Computed values

SiH(NMe2)3 adsorbed on bare Si(100), with buckled dimers (p(2×2)), coverage 0.85 per nm², reacted: split into SiC4H13N2 (on Si) and C2H6N (on Si), 1 Si-N bond opened by rev-vdW-DF2//r²SCAN+rVV10 (remark: the same calculation in r2SCAN+rVV10 missed its lab check; other products may be lower) -> reactive adsorption energy from the gas (negative if exothermic) -3.02 eV
SiH3(NEt2) adsorbed on bare Co(0001), coverage 1.19 per nm², reacted: split into SiC4H11N (on Co) and 2 × H (on Co), 2 Si-H bonds opened by vdW-DF2 (remark: the same calculation in r2SCAN+rVV10 missed its lab check; other products may be lower) -> reactive adsorption energy from the gas (negative if exothermic) -1.25 eV